Relaxed structures from a DFT study of an O vacancy holding one H in amorphous Al-Sn-Zn oxide (Al:Sn:Zn = 1:2:4)

They can include metastable forms and reference structures, such as a clean host or a free molecule. Learned potentials proposed many of the starting structures, and made any amorphous part.

A periodic cell (Al10HO94Sn20Zn40, charge +1), relaxed in r2SCAN:
165
Lattice="12.6538 0 0 0 12.6538 0 0 0 12.6538" pbc="T T T"
O 9.521 6.626 0.045
Sn 9.216 4.517 0.082
Zn 0.06 12.249 0.129
Sn 3.423 12.106 0.242
Sn 3.63 6.085 0.309
Al 12.403 9.338 0.429
O 8.185 12.106 0.376
Sn 8.534 8.203 0.717
O 6.636 8.973 0.747
O 3.274 1.379 0.762
Zn 11.742 6.369 0.763
O 1.37 3.525 0.935
Zn 6.399 1.053 0.989
O 11.025 4.597 1.041
O 5.264 12.175 1.112
Sn 9.484 0.71 1.294
O 5.364 5.792 1.276
O 3.813 7.933 1.274
O 9.493 9.808 1.332
O 5.482 2.784 1.357
Sn 12.175 2.896 1.387
O 1.987 5.979 1.441
O 2.727 10.657 1.399
O 12.127 8.024 1.538
O 12.555 10.748 1.504
O 0.103 0.917 1.616
Zn 6.379 10.745 1.657
Al 6.174 4.326 1.788
O 8.018 4.439 1.815
O 10.457 2.213 2.232
O 7.891 1.28 2.493
Zn 3.731 2.244 2.456
Al 1.593 4.565 2.53
Sn 5.471 7.755 2.516
O 8.828 7.388 2.702
O 10.28 12.137 2.678
Zn 2.282 7.264 2.917
Zn 8.913 3.036 2.966
Sn 12.326 12.168 3.024
H 8.113 7.89 3.146
Zn 12.463 9.099 3.139
O 5.016 9.832 3.085
O 0.177 3.597 3.154
O 3.118 3.944 3.207
Zn 9.365 10.51 3.179
Sn 3.073 10.526 3.339
O 7.279 11.128 3.407
Zn 7.77 5.622 3.526
O 6.029 4.621 3.567
O 1.742 12.011 3.614
O 1.771 9.011 3.723
O 1.182 5.832 3.868
O 3.987 7.182 3.935
Zn 4.288 5.299 4.231
Sn 7.643 0.27 4.328
O 3.393 1.499 4.345
O 11.885 10.636 4.31
O 11.942 7.811 4.491
O 8.458 3.92 4.575
O 6.254 1.618 4.698
Zn 12.516 2.583 4.651
O 9.218 9.389 4.711
Al 5.88 10.46 4.66
O 12.45 0.583 4.752
Sn 9.974 7.541 4.856
O 10.833 5.618 4.969
Al 12.561 6.184 4.974
O 4.142 11.219 4.97
Zn 6.515 3.474 5.079
O 8.156 6.635 5.119
Zn 2.801 3.247 5.158
O 9.32 0.417 5.281
Sn 1.913 0.534 5.335
Zn 4.876 0.617 5.549
O 6.109 8.921 5.499
Zn 1.202 8.561 5.597
O 6.565 11.817 5.728
O 11.051 2.906 5.754
Zn 4.192 7.88 5.804
O 3.626 4.679 5.935
Al 6.875 7.419 6.042
O 1.285 2.359 6.076
Sn 9.69 4.323 6.076
Sn 12.116 11.277 6.219
Al 10.179 1.476 6.332
O 5.448 6.477 6.305
O 1.403 11.68 6.485
O 0.464 6.624 6.612
O 2.86 8.96 6.589
Zn 9.091 9.772 6.618
O 10.034 7.862 6.832
O 6.286 3.752 6.923
O 0.074 9.459 6.908
Zn 3.413 10.951 6.891
O 3.564 0.559 6.966
O 9.046 2.579 7.162
O 11.469 0.651 7.292
O 10.454 10.998 7.315
Sn 4.801 4.968 7.556
O 7.539 7.614 7.628
Zn 6.786 11.746 7.68
Zn 0.141 2.185 7.816
O 9.591 5.284 7.755
Zn 11.774 7.951 7.768
O 5.12 10.564 7.899
Zn 7.209 2.449 7.973
Zn 1.557 6.082 8.074
O 7.939 10.205 8.082
Al 9.076 6.939 8.24
Zn 1.691 9.229 8.177
Zn 6.38 8.999 8.298
O 3.41 6.267 8.377
O 3.825 3.4 8.502
O 6.812 0.722 8.712
O 1.375 1.106 8.848
Sn 3.294 1.524 8.82
O 11.816 3.518 8.824
Sn 10.675 12.253 8.939
Zn 9.797 3.401 8.988
O 2.546 10.713 9.034
O 0.59 8.042 9.227
O 10.3 7.997 9.281
O 5.725 5.512 9.381
O 7.842 3.495 9.514
Zn 9.042 9.483 9.547
O 10.059 1.353 9.613
O 12.301 11.313 9.594
O 4.335 0.124 9.84
O 8.412 6.41 9.847
Sn 4.407 10.65 9.79
O 1.327 5.114 9.861
Zn 4.454 6.969 9.881
Zn 1.376 12.102 9.866
O 5.348 8.743 9.988
Al 7.287 5.112 10.088
Zn 3.059 4.248 10.154
O 9.459 11.273 10.172
Al 6.084 0.298 10.254
Zn 12.374 9.489 10.301
Sn 12.256 4.339 10.598
O 6.268 11.239 10.566
O 3.022 2.321 10.764
Zn 10.16 6.692 10.773
O 10.224 4.442 10.89
Zn 1.199 7.121 10.911
Zn 7.631 2.618 11.217
Zn 10.669 1.675 11.34
O 3.134 7.214 11.356
O 12.14 6.237 11.462
O 8.455 9.192 11.508
Zn 6.474 9.535 11.484
O 6.151 1.475 11.578
O 3.858 10.528 11.706
O 12.31 2.639 11.821
O 3.997 4.53 11.818
O 7.411 4.591 11.828
O 1.662 12.531 11.799
O 1.042 8.976 11.945
O 11.197 9.702 11.855
Sn 9.579 10.889 12.144
Zn 1.756 2.082 12.223
Zn 4.497 2.66 12.162
O 10.787 12.618 12.444
O 9.131 2.356 12.52
Zn 2.888 9.07 12.605

A periodic cell (Al10HO94Sn20Zn40, charge +1), relaxed in HSE06:
165
Lattice="12.6538 0 0 0 12.6538 0 0 0 12.6538" pbc="T T T"
O 9.5 6.637 0.038
Sn 9.214 4.521 0.079
Zn 0.064 12.255 0.154
Sn 3.633 6.075 0.313
Sn 3.421 12.101 0.251
Al 12.404 9.346 0.445
O 8.221 12.134 0.351
Sn 8.54 8.223 0.709
O 6.654 8.97 0.732
O 3.283 1.366 0.762
Zn 11.717 6.379 0.75
Zn 6.406 1.038 0.974
O 1.359 3.511 0.951
O 11.01 4.599 1.036
O 5.267 12.162 1.086
Sn 9.498 0.709 1.299
O 5.351 5.769 1.278
O 3.822 7.919 1.275
O 9.492 9.822 1.317
O 5.487 2.772 1.36
Sn 12.166 2.905 1.39
O 2.009 5.959 1.448
O 2.749 10.662 1.418
O 12.116 8.031 1.539
O 12.569 10.749 1.524
O 0.09 0.926 1.637
Zn 6.315 10.707 1.688
Al 6.17 4.314 1.791
O 8.012 4.434 1.804
O 10.451 2.221 2.216
O 7.903 1.259 2.497
Zn 3.726 2.243 2.457
Al 1.584 4.557 2.533
Sn 5.46 7.733 2.531
O 8.796 7.403 2.669
O 10.289 12.139 2.68
Zn 2.282 7.248 2.923
Zn 8.895 3.031 2.956
Sn 12.325 12.169 3.032
H 8.082 7.886 3.122
Zn 12.468 9.099 3.149
O 4.994 9.827 3.1
O 0.157 3.606 3.152
O 3.098 3.931 3.222
Zn 9.35 10.512 3.167
Sn 3.058 10.519 3.354
O 7.263 11.131 3.413
Zn 7.765 5.623 3.513
O 6.031 4.61 3.566
O 1.733 11.995 3.632
O 1.774 9.002 3.735
O 1.162 5.832 3.862
O 3.98 7.166 3.942
Zn 4.287 5.282 4.226
Sn 7.628 0.264 4.326
O 3.375 1.482 4.346
O 11.889 10.646 4.319
O 11.909 7.803 4.473
Zn 12.506 2.575 4.643
O 8.465 3.928 4.574
O 12.456 0.579 4.746
O 6.252 1.61 4.691
O 9.227 9.388 4.706
Al 5.867 10.461 4.666
Sn 9.961 7.544 4.866
O 10.821 5.624 4.982
Al 12.542 6.191 4.963
O 4.129 11.212 4.969
Zn 6.527 3.465 5.083
O 8.147 6.66 5.093
Zn 2.791 3.241 5.165
O 9.289 0.425 5.287
Sn 1.902 0.533 5.338
Zn 4.86 0.611 5.532
O 6.098 8.923 5.504
Zn 1.219 8.523 5.618
O 11.035 2.897 5.739
O 6.549 11.82 5.723
Zn 4.204 7.882 5.8
O 3.665 4.648 5.936
Al 6.871 7.422 6.037
O 1.276 2.353 6.065
Sn 9.694 4.313 6.068
Sn 12.127 11.265 6.214
Al 10.172 1.47 6.328
O 5.452 6.482 6.33
O 1.39 11.695 6.492
O 0.483 6.634 6.589
O 2.87 8.96 6.599
Zn 9.106 9.776 6.619
O 10.038 7.867 6.827
O 6.287 3.749 6.928
O 0.081 9.458 6.898
Zn 3.421 10.957 6.898
O 3.552 0.569 6.963
O 9.055 2.582 7.161
O 11.462 0.651 7.285
O 10.479 11.005 7.312
Sn 4.812 4.96 7.56
O 7.547 7.629 7.613
O 9.58 5.287 7.726
Zn 6.788 11.747 7.681
Zn 0.133 2.177 7.824
Zn 11.774 7.969 7.782
O 5.123 10.574 7.913
Zn 7.22 2.454 7.981
Zn 1.559 6.064 8.067
O 7.952 10.211 8.084
Al 9.074 6.938 8.224
Zn 1.69 9.25 8.175
Zn 6.387 9.012 8.293
O 3.413 6.234 8.386
O 3.838 3.388 8.502
O 6.813 0.723 8.713
O 1.389 1.118 8.848
Sn 3.298 1.528 8.814
O 11.818 3.528 8.833
Sn 10.703 12.252 8.935
Zn 9.805 3.397 8.981
O 2.561 10.719 9.042
O 0.596 8.062 9.235
O 10.293 7.981 9.268
O 5.73 5.503 9.38
O 7.855 3.494 9.518
Zn 9.064 9.487 9.546
O 10.102 1.341 9.612
O 12.322 11.324 9.586
O 4.336 0.132 9.822
O 8.403 6.41 9.825
Sn 4.412 10.659 9.796
O 1.311 5.106 9.86
Zn 4.46 6.968 9.88
Zn 1.393 12.12 9.875
O 5.346 8.755 9.984
Zn 3.054 4.243 10.147
Al 7.294 5.108 10.079
Al 6.077 0.305 10.246
O 9.501 11.273 10.169
Zn 12.419 9.518 10.335
Sn 12.247 4.343 10.602
O 6.255 11.25 10.569
O 3.02 2.318 10.758
Zn 10.143 6.677 10.762
O 10.224 4.459 10.895
Zn 1.2 7.117 10.907
Zn 7.633 2.625 11.224
Zn 10.666 1.68 11.351
O 3.138 7.201 11.367
O 12.145 6.226 11.461
O 8.473 9.212 11.508
Zn 6.491 9.54 11.473
O 6.151 1.481 11.566
O 3.839 10.544 11.699
O 12.305 2.667 11.827
O 3.979 4.528 11.823
O 7.424 4.599 11.819
O 1.667 12.53 11.819
O 11.214 9.737 11.869
O 1.042 8.975 11.966
Sn 9.592 10.905 12.139
Zn 1.764 2.082 12.23
Zn 4.498 2.66 12.157
O 9.134 2.369 12.523
O 10.798 12.627 12.454
Zn 2.9 9.066 12.606

A periodic cell (Al10HO94Sn20Zn40, charge +1), relaxed in r2SCAN:
165
Lattice="12.6538 0 0 0 12.6538 0 0 0 12.6538" pbc="T T T"
Sn 9.205 4.505 0.062
O 9.503 6.611 0.051
Zn 0.057 12.24 0.126
Sn 3.649 6.082 0.311
Sn 3.453 12.098 0.263
Al 12.46 9.322 0.429
O 8.194 11.985 0.46
O 3.289 1.372 0.781
Zn 11.64 6.376 0.781
O 1.375 3.528 0.924
O 6.712 8.998 0.862
Zn 6.359 1.104 1.046
O 11.022 4.568 1.015
Sn 8.586 8.119 1.007
O 5.295 12.173 1.138
Sn 9.481 0.698 1.294
O 5.383 5.792 1.256
O 3.844 7.938 1.265
O 5.462 2.811 1.379
Sn 12.184 2.886 1.38
O 9.583 9.769 1.429
O 2.745 10.653 1.412
O 2.026 5.974 1.464
O 12.183 8 1.524
O 12.57 10.736 1.511
Zn 6.671 10.896 1.517
O 0.129 0.908 1.612
Al 6.203 4.34 1.774
O 8.029 4.422 1.777
O 10.469 2.201 2.218
O 7.896 1.293 2.477
Zn 3.722 2.235 2.483
Al 1.585 4.567 2.533
Sn 5.487 7.796 2.528
O 10.31 12.161 2.693
O 9.102 7.196 2.783
Zn 8.955 3.08 2.939
Zn 2.275 7.26 2.942
Sn 12.364 12.173 3.033
Zn 12.427 9.097 3.113
O 5.005 9.797 3.147
O 0.195 3.563 3.153
O 3.107 3.939 3.218
Zn 9.457 10.539 3.254
Zn 7.79 5.791 3.421
Sn 3.085 10.508 3.353
O 7.274 11.203 3.404
O 6.088 4.667 3.549
O 1.78 12.029 3.623
O 1.742 9.028 3.69
O 1.161 5.829 3.88
O 3.963 7.169 3.98
Zn 4.32 5.278 4.101
Sn 7.675 0.326 4.341
O 11.872 10.65 4.323
O 3.434 1.541 4.386
O 11.933 7.85 4.516
O 8.491 3.902 4.555
Al 5.885 10.56 4.586
O 6.288 1.67 4.71
Zn 12.524 2.589 4.676
Sn 9.912 7.506 4.709
O 12.477 0.573 4.781
O 9.145 9.406 4.758
O 10.851 5.618 4.941
H 7.645 9.198 4.941
Al 12.549 6.215 4.994
O 4.152 11.209 4.997
Zn 6.586 3.536 5.061
Zn 2.797 3.317 5.19
O 8.159 6.518 5.2
O 9.359 0.439 5.285
O 6.677 9.021 5.26
Sn 1.97 0.543 5.36
Zn 1.076 8.715 5.542
Zn 4.929 0.682 5.603
O 6.554 11.865 5.73
O 11.082 2.927 5.805
O 3.631 4.815 5.891
Sn 9.7 4.357 6.046
Zn 3.731 7.391 6.007
O 1.317 2.371 6.086
Al 6.905 7.375 6.056
Sn 12.109 11.371 6.228
Al 10.189 1.502 6.362
O 5.424 6.597 6.38
O 1.432 11.666 6.472
O 2.761 8.916 6.56
O 0.423 6.606 6.652
Zn 9.216 9.674 6.746
O 10.033 7.814 6.757
O 6.242 3.738 6.911
O 0.008 9.522 6.94
Zn 3.434 10.871 6.886
O 3.594 0.574 6.98
O 9.035 2.596 7.158
O 11.49 0.661 7.314
O 10.432 11.06 7.314
Sn 4.793 4.968 7.561
O 7.553 7.603 7.638
Zn 11.768 7.914 7.712
Zn 6.811 11.695 7.68
Zn 0.161 2.194 7.837
O 9.62 5.262 7.762
O 5.15 10.469 7.894
Zn 7.21 2.429 7.955
O 7.961 10.17 8.13
Zn 1.496 6.105 8.152
O 3.396 6.386 8.237
Al 9.096 6.916 8.222
Zn 1.641 9.244 8.169
Zn 6.434 8.94 8.414
O 3.739 3.437 8.481
O 6.827 0.69 8.708
O 1.397 1.09 8.848
Sn 3.313 1.517 8.826
O 11.83 3.515 8.847
Zn 9.789 3.429 8.973
O 2.575 10.694 9.018
Sn 10.667 12.24 8.976
O 0.58 8.019 9.223
O 10.288 7.992 9.247
O 5.685 5.513 9.377
O 7.807 3.493 9.492
O 10.041 1.346 9.612
Zn 9.023 9.456 9.636
O 12.314 11.312 9.607
O 4.364 0.098 9.822
O 8.402 6.393 9.829
Sn 4.434 10.622 9.798
O 1.33 5.121 9.899
Zn 4.404 6.973 9.854
Zn 1.402 12.086 9.874
Al 7.263 5.107 10.081
O 5.368 8.714 10.058
Zn 3.023 4.204 10.2
O 9.483 11.244 10.233
Al 6.108 0.268 10.261
Zn 12.373 9.476 10.282
Sn 12.234 4.344 10.621
O 6.289 11.204 10.591
O 3.051 2.287 10.773
Zn 10.111 6.748 10.796
O 10.2 4.402 10.882
Zn 1.175 7.128 10.95
Zn 7.625 2.605 11.195
Zn 10.659 1.665 11.34
O 3.127 7.186 11.347
O 12.1 6.243 11.46
Zn 6.539 9.487 11.548
O 6.161 1.447 11.592
O 8.496 9.132 11.607
O 3.859 10.536 11.706
O 12.31 2.621 11.821
O 3.998 4.514 11.825
O 7.392 4.57 11.811
O 1.675 12.529 11.812
O 1.086 8.977 11.934
O 11.242 9.664 11.865
Zn 1.763 2.052 12.236
Zn 4.51 2.653 12.177
Sn 9.613 10.799 12.204
O 9.112 2.313 12.512
O 10.769 12.588 12.459
Zn 2.918 9.073 12.616

A periodic cell (Al10HO94Sn20Zn40, charge +1), relaxed in HSE06:
165
Lattice="12.6538 0 0 0 12.6538 0 0 0 12.6538" pbc="T T T"
O 9.502 6.63 0.03
Sn 9.199 4.522 0.064
Zn 0.059 12.252 0.155
Sn 3.654 6.064 0.314
Sn 3.458 12.087 0.279
Al 12.459 9.334 0.445
O 8.218 12.007 0.458
O 3.302 1.352 0.787
Zn 11.636 6.386 0.76
O 1.363 3.514 0.944
O 6.755 8.987 0.881
Zn 6.356 1.1 1.049
O 11.008 4.578 1.011
Sn 8.636 8.168 0.956
O 5.308 12.158 1.112
Sn 9.482 0.718 1.317
O 5.367 5.758 1.253
O 3.864 7.925 1.251
O 5.461 2.804 1.384
Sn 12.17 2.901 1.387
O 9.598 9.814 1.413
O 2.773 10.65 1.435
O 2.05 5.957 1.473
O 12.17 8.011 1.523
O 12.586 10.742 1.531
Zn 6.705 10.906 1.516
O 0.11 0.921 1.634
Al 6.203 4.327 1.786
O 8.019 4.466 1.765
O 10.452 2.233 2.206
O 7.896 1.292 2.479
Zn 3.717 2.233 2.489
Al 1.576 4.557 2.538
Sn 5.451 7.807 2.54
O 9.075 7.27 2.742
O 10.318 12.181 2.703
Zn 8.949 3.164 2.924
Zn 2.263 7.237 2.958
Sn 12.363 12.177 3.042
Zn 12.431 9.098 3.127
O 0.173 3.571 3.155
O 3.087 3.927 3.234
O 4.992 9.775 3.166
Zn 7.538 6.096 3.31
Zn 9.467 10.55 3.261
Sn 3.073 10.495 3.373
O 7.263 11.224 3.411
O 6.093 4.665 3.553
O 1.771 12.004 3.641
O 1.743 9.015 3.71
O 1.132 5.828 3.871
O 3.954 7.155 3.98
Zn 4.317 5.26 4.104
Sn 7.661 0.348 4.343
O 11.862 10.663 4.33
O 3.406 1.52 4.386
O 11.881 7.832 4.484
O 8.515 3.742 4.638
Al 5.887 10.568 4.582
O 6.26 1.664 4.688
Zn 12.513 2.584 4.676
Sn 9.881 7.485 4.687
O 9.139 9.392 4.748
O 12.487 0.573 4.771
O 10.829 5.603 4.943
H 7.634 9.197 4.941
Al 12.517 6.217 4.975
O 4.152 11.203 4.986
Zn 6.612 3.532 5.064
O 8.123 6.518 5.133
Zn 2.794 3.304 5.202
O 9.33 0.43 5.303
O 6.672 9.025 5.257
Sn 1.952 0.538 5.363
Zn 4.909 0.672 5.585
Zn 1.097 8.65 5.569
O 6.547 11.872 5.727
O 11.106 2.909 5.852
O 3.645 4.796 5.898
Sn 9.713 4.321 6.048
Zn 3.748 7.382 6.015
Al 6.902 7.369 6.043
O 1.314 2.359 6.082
Sn 12.115 11.351 6.226
Al 10.188 1.482 6.367
O 5.433 6.583 6.385
O 1.419 11.671 6.473
O 0.443 6.639 6.611
O 2.783 8.913 6.571
O 10.022 7.795 6.73
Zn 9.219 9.666 6.732
O 6.225 3.713 6.916
O 0.02 9.512 6.924
Zn 3.452 10.876 6.889
O 3.581 0.574 6.979
O 9.064 2.567 7.199
O 11.494 0.625 7.298
O 10.462 11.031 7.326
Sn 4.797 4.95 7.562
O 7.555 7.611 7.614
O 9.602 5.255 7.734
Zn 11.755 7.929 7.705
Zn 6.823 11.693 7.68
Zn 0.147 2.183 7.838
O 5.156 10.478 7.912
Zn 7.225 2.427 7.963
Zn 1.498 6.118 8.144
O 7.977 10.165 8.136
O 3.405 6.364 8.237
Al 9.09 6.909 8.192
Zn 1.644 9.265 8.164
Zn 6.441 8.95 8.408
O 3.747 3.418 8.482
O 6.833 0.683 8.716
O 1.404 1.095 8.85
Sn 3.31 1.513 8.819
O 11.832 3.516 8.864
Zn 9.799 3.414 8.971
O 2.592 10.694 9.032
Sn 10.702 12.221 8.97
O 0.596 8.026 9.221
O 10.287 7.966 9.222
O 5.687 5.498 9.37
O 7.82 3.488 9.499
O 10.11 1.317 9.616
Zn 9.061 9.454 9.633
O 12.341 11.306 9.602
O 4.366 0.104 9.804
O 8.387 6.398 9.797
Sn 4.443 10.63 9.806
O 1.317 5.109 9.885
Zn 4.416 6.968 9.853
Zn 1.419 12.098 9.889
Al 7.271 5.102 10.064
O 5.373 8.723 10.06
Zn 3.008 4.187 10.192
O 9.521 11.241 10.23
Al 6.101 0.274 10.259
Zn 12.424 9.488 10.317
Sn 12.232 4.343 10.625
O 6.275 11.213 10.608
O 3.042 2.275 10.769
Zn 10.104 6.697 10.76
O 10.204 4.44 10.888
Zn 1.186 7.116 10.941
Zn 7.619 2.621 11.209
Zn 10.655 1.67 11.357
O 3.137 7.169 11.358
O 12.121 6.227 11.459
Zn 6.551 9.486 11.547
O 6.157 1.456 11.582
O 8.514 9.166 11.615
O 3.843 10.548 11.702
O 12.301 2.65 11.832
O 3.969 4.503 11.825
O 7.407 4.588 11.795
O 1.681 12.521 11.839
O 11.259 9.706 11.877
O 1.083 8.97 11.953
Zn 4.509 2.651 12.171
Sn 9.632 10.838 12.2
Zn 1.774 2.047 12.254
O 9.113 2.333 12.516
O 10.769 12.608 12.483
Zn 2.927 9.068 12.611

A periodic cell (Al10HO94Sn20Zn40, charge +1), relaxed in r2SCAN:
165
Lattice="12.6538 0 0 0 12.6538 0 0 0 12.6538" pbc="T T T"
Sn 9.23 4.527 0.034
Zn 0.021 12.245 0.111
Sn 3.589 6.095 0.245
O 9.41 6.663 0.163
Sn 3.432 12.15 0.224
Al 12.37 9.287 0.44
O 8.162 11.909 0.461
O 3.296 1.439 0.677
O 6.484 9.107 0.709
Zn 11.584 6.387 0.814
O 1.388 3.493 0.977
O 10.99 4.552 1.049
Zn 6.289 1.196 1.063
O 5.393 5.954 1.237
O 3.707 7.984 1.162
O 5.24 12.256 1.183
Sn 9.459 0.644 1.264
O 5.447 2.936 1.326
Sn 12.169 2.882 1.388
O 9.373 9.58 1.398
O 2.717 10.692 1.358
O 2.049 5.957 1.488
Sn 8.376 7.861 1.478
O 12.516 10.718 1.486
Zn 6.611 10.938 1.473
O 0.097 0.894 1.613
O 12.208 7.989 1.579
Al 6.246 4.445 1.721
O 8.075 4.382 1.756
O 10.461 2.139 2.232
Sn 5.439 7.943 2.171
Zn 3.701 2.265 2.395
O 7.865 1.268 2.467
Al 1.609 4.548 2.54
O 10.257 12.085 2.669
Zn 2.342 7.252 2.928
Zn 8.942 3.004 2.964
O 9.496 6.884 2.968
Sn 12.304 12.151 3.016
Zn 12.528 9.094 3.139
O 5.026 9.776 3.065
O 0.141 3.657 3.154
O 3.148 3.944 3.203
Zn 9.329 10.488 3.165
Sn 3.079 10.543 3.281
O 7.265 11.163 3.399
O 6.201 4.759 3.492
Zn 8.095 5.534 3.483
O 1.72 11.994 3.579
O 1.852 8.987 3.706
O 4.231 7.196 3.764
O 1.337 5.791 3.974
Zn 4.386 5.303 4.057
Sn 7.634 0.318 4.326
O 3.414 1.462 4.265
H 7.735 7.735 4.335
O 11.914 10.618 4.33
Zn 12.542 2.59 4.627
O 8.576 3.963 4.599
O 12.13 7.791 4.552
Al 5.862 10.509 4.597
O 12.461 0.598 4.728
O 9.25 9.322 4.662
O 6.324 1.737 4.77
Sn 10.141 7.51 4.78
O 7.829 6.968 4.932
O 4.125 11.214 4.897
Zn 2.864 3.252 5.138
Zn 6.444 3.625 5.107
O 10.951 5.584 5.107
Al 0.024 6.135 5.056
O 9.331 0.409 5.261
Sn 1.925 0.532 5.285
Zn 4.886 0.708 5.507
O 6.057 8.996 5.502
Zn 4.152 8.015 5.607
Zn 1.156 8.593 5.6
O 4.248 4.323 5.725
O 6.49 11.894 5.673
O 11.146 2.843 5.84
O 1.354 2.393 6.024
Sn 9.789 4.254 6.157
Al 6.698 7.508 6.19
Sn 12.117 11.284 6.244
Al 10.217 1.414 6.343
O 1.418 11.67 6.437
O 5.246 6.656 6.494
O 2.826 8.96 6.564
Zn 9.114 9.731 6.555
O 0.5 6.602 6.693
O 10.017 7.799 6.766
Zn 3.386 10.955 6.84
O 3.562 0.553 6.908
O 6.623 4.021 6.969
O 0.05 9.468 6.954
O 9.105 2.519 7.193
O 11.512 0.572 7.287
O 10.439 10.964 7.334
Sn 4.913 4.937 7.561
Zn 6.709 11.819 7.617
O 7.538 7.634 7.675
Zn 0.121 2.203 7.83
O 9.56 5.275 7.779
Zn 11.733 7.946 7.785
O 7.874 10.277 7.918
O 5.078 10.603 7.868
Zn 7.235 2.486 7.955
Zn 1.467 6.064 8.209
Zn 1.662 9.213 8.191
Al 9.079 6.925 8.28
Zn 6.366 9.071 8.326
O 4.021 3.3 8.435
O 3.357 5.967 8.481
O 6.758 0.768 8.682
O 1.371 1.075 8.788
Sn 3.287 1.514 8.773
O 11.822 3.553 8.823
Zn 9.802 3.356 9.04
O 2.514 10.699 9.033
Sn 10.691 12.217 8.975
O 0.564 7.993 9.231
O 10.193 8.115 9.236
O 5.745 5.528 9.398
Zn 8.925 9.651 9.406
O 10.147 1.341 9.607
O 7.83 3.461 9.553
O 12.299 11.272 9.653
O 4.303 0.133 9.834
Zn 4.429 6.952 9.84
Sn 4.38 10.671 9.765
O 1.29 5.079 9.925
O 8.41 6.379 9.878
O 5.283 8.743 9.943
Zn 1.366 12.101 9.875
Zn 3.109 4.31 10.023
Al 7.287 5.083 10.112
Al 6.059 0.306 10.233
O 9.448 11.308 10.222
Zn 12.33 9.44 10.311
O 6.256 11.235 10.513
Sn 12.198 4.359 10.648
O 2.987 2.389 10.681
O 10.197 4.186 10.927
Zn 1.123 7.071 10.966
Zn 9.558 7.451 11.029
Zn 7.614 2.587 11.249
O 3.085 7.226 11.3
O 8.388 9.142 11.314
Zn 10.646 1.66 11.376
Zn 6.457 9.477 11.45
O 6.109 1.462 11.586
O 12.173 6.162 11.602
O 3.846 10.579 11.682
O 12.326 2.601 11.849
O 4.023 4.571 11.759
O 1.644 12.554 11.798
O 7.376 4.574 11.858
O 0.988 9.002 11.912
O 11.103 9.498 11.875
Zn 4.474 2.696 12.084
Zn 1.729 2.113 12.153
Sn 9.493 10.673 12.173
O 10.724 12.5 12.447
O 9.077 2.242 12.542
Zn 2.826 9.131 12.498
